{"compound": "Ta₂GaC", "space_group": "R3m", "method": "rSCAN", "density of states within about 0.4 eV of the Fermi level [states/eV per atom]": 0.302}
{"compound": "Ta4CoP", "space_group": "I422", "method": "PBEsol", "density of states within about 0.4 eV of the Fermi level [states/eV per atom]": 0.664}
{"compound": "Ta₄SnC₂As", "space_group": "P6̄m2", "system": "W substituting for Ta (W_Ta) (site 1 of 2), 1 in 16", "method": "HSE06", "density of states within about 0.4 eV of the Fermi level [states/eV per atom]": 0.324}
{"compound": "ScTiNi", "space_group": "Pnma", "method": "N12", "density of states within about 0.4 eV of the Fermi level [states/eV per atom]": 0.941}
{"compound": "Zr₄Co₃NiBi₄", "space_group": "P4̄3m", "method": "r²SCAN", "density of states within about 0.4 eV of the Fermi level [states/eV per atom]": 0.353, "shear modulus (Hill average) [GPa]": 65.93, "Young's modulus (Hill average) [GPa]": 168.6, "energy of mixing from ZrNiBi and ZrCoBi in the F-43m structure [meV/atom]": 1.130, "Poisson's ratio (Hill average)": 0.279, "longitudinal speed of sound in a polycrystal [km/s]": 4.631}
{"compound": "HfPdGe", "space_group": "P63mc", "system": "Sn substituting for Ge, 1 in 12", "method": "HSE06", "density of states within about 0.4 eV of the Fermi level [states/eV per atom]": 0.204}
{"compound": "delafossite PdCoO2", "space_group": "R-3m", "system": "Mn substituting for Co, 1 in 7", "method": "HSE06", "density of states within about 0.4 eV of the Fermi level [states/eV per atom]": 0.167, "spin polarisation near the Fermi level [%]": 43.46, "net spin moment of the cell [μB]": 4.038, "largest spin moment on one atom [μB]": 3.031}
{"compound": "Ta₂NbMoSe₈", "space_group": "P6̄m2", "system": "neutral Se vacancy defect (v_Se) (site 2 of 4), 36-atom cell", "method": "r²SCAN", "density of states within about 0.4 eV of the Fermi level [states/eV per atom]": 0.438}